Simulation summary

## Ta2NbPt3Al6 (Cmmm)
r²SCAN results
remark: doubtful: the cell and its end members may not have kept one structure
E_mix (ref. NbPtAl2 and TaPtAl2, both P4/mmm): 1.173 meV/atom

## TaNb2Pt3Al6 (Cmmm, no. 65)
PET-OMat-S (machine-learned potential) results
remark: doubtful: the cell and its end members may not have kept one structure
E_mix (ref. NbPtAl2 and TaPtAl2, both P4/mmm): -0.127 meV/atom